Computed values

Task: estimate the DFT (PBEsol) result for the (110) surface of Cr2Mn3Al [P4/mmm] (5.9 Å film) (remark: doubtful).
Answer: surface energy 3.00 J m⁻²

Q: What does WC give for AsCs₄Mg₂P₃Pb₂ [#42]?
A: The computed bandgap energy is 0.00 eV.

Task: estimate the DFT (PBEsol) result for Se₂TeZn₃ [#9].
Answer: computed minimum direct band gap 1.124 eV

Task: estimate the r²SCAN+D3(BJ) result for CaSc4Ga5 [P4/mmm].
Answer: mean atomic volume 19.2 A^3/atom

Task: estimate the TM result for Al₃As₄In₂P(010) surface [#8] (4.1 Å film) (remark: doubtful: it includes the strain energy of another functional's geometry).
Answer: surface energy 0.64 J m⁻²

Task: estimate the DFT (PBEsol) result for Mo_Ir in IrNb [#123] (1 in 16) (remark: doubtful).
Answer: substitution energy E_sub 1.87 eV

Task: estimate the DFT-LDA result for Ba₃Cu₂Si₄(001) surface [#12] (8.7 Å film).
Answer: DOS within ~0.2 eV of EF 0.742 states/eV per atom

Task: estimate the DFT (PBEsol) result for NiPt₂Y₃ [#11].
Answer: incompressibility 101 GPa